Computed values

Within transition-state theory on optB88-vdW//r²SCAN+rVV10, ZrCl4 adsorbed on a full inhibitor layer of (dimethylamino)trimethylsilane (bound by SiMe3(NMe2) + H* → SiC3H9* + C2H7N; 2.8 per nm²) on amorphous SiO₂ with 4.1 OH/nm² (1.45 nm² cell) (remark: not checked against measurements; one patch of a glass that a learned potential made; the slab has a lower form; with estimated vibrations) is found to have an E_a(molecular desorption, 250 °C) in the Arrhenius rate law of 0.58 eV, a base-10 logarithm of the rate constant for desorption of the intact molecule in s⁻¹ at 150 °C of 9.4, a base-10 logarithm of the rate constant for desorption of the intact molecule in s⁻¹ at 250 °C of 10.8 and a base-10 logarithm of the rate constant for desorption of the intact molecule in s⁻¹ at 350 °C of 11.6.
TiCl4 adsorbed on a full inhibitor layer of acetylacetone (enol) (bound by Hacac + NH2* → C5H7O2* + NH3; 3.4 per nm²) on a-Si₃N₄ slab terminated by NH₂ (4.3 nm⁻²) and NH (4.3 nm⁻²) (1.16 nm² cell) was studied in transition-state theory on HSE06-D3(BJ)//r²SCAN+rVV10 (remark: not checked against measurements; one patch of a glass that a learned potential made; the slab has a lower form; with estimated vibrations), where its E_a(molecular desorption, 250 °C) in the Arrhenius rate law equals 0.97 eV, its base-10 logarithm of the rate constant for desorption of the intact molecule in s⁻¹ at 150 °C equals 5.4, its base-10 logarithm of the rate constant for desorption of the intact molecule in s⁻¹ at 250 °C equals 7.7 and its base-10 logarithm of the rate constant for desorption of the intact molecule in s⁻¹ at 350 °C equals 9.2.
HfCl4 adsorbed on a full inhibitor layer of trimethoxy(phenyl)silane (bound by SiPh(OMe)3 → SiC9H13O3* + ½ H2; 1.3 per nm²) on pristine W(110) (1.48 nm² cell) was studied in transition-state theory on rev-vdW-DF2//r²SCAN+rVV10 (remark: not checked against measurements; the inhibitors move aside, over an unknown barrier; with estimated vibrations), where its E_a(molecular desorption, 250 °C) in the Arrhenius rate law equals 1.27 eV, its base-10 logarithm of the rate constant for desorption of the intact molecule in s⁻¹ at 150 °C equals 3.2, its base-10 logarithm of the rate constant for desorption of the intact molecule in s⁻¹ at 250 °C equals 6.1 and its base-10 logarithm of the rate constant for desorption of the intact molecule in s⁻¹ at 350 °C equals 8.1.
Within transition-state theory on rev-vdW-DF2//r²SCAN+rVV10, bis(ethylcyclopentadienyl)ruthenium adsorbed on a full inhibitor layer of 1,2,4-triazole (bound by triazole → C2H3N3*; 3.8 per nm²), less one molecule per cell, on pristine Ru(0001) (1.57 nm² cell) (remark: not checked against measurements; with estimated vibrations) is found to have an E_a(molecular desorption, 250 °C) in the Arrhenius rate law of 0.77 eV, a base-10 logarithm of the rate constant for desorption of the intact molecule in s⁻¹ at 150 °C of 9.1, a base-10 logarithm of the rate constant for desorption of the intact molecule in s⁻¹ at 250 °C of 10.8 and a base-10 logarithm of the rate constant for desorption of the intact molecule in s⁻¹ at 350 °C of 12.0.